{"formula": "Al₂Ca", "sg": "Fd-3m", "case": "Al randomly substituted for Ca, 5.9 per 100 lattice sites, or 18% of the Ca sites", "xc": "DFT (PBEsol)", "shortest Ca–Ca distance [Å]": 3.38, "smallest separation between any calcium atom and its nearest aluminum neighbour [Å]": 3.14, "shortest Al–Al distance [Å]": 2.69}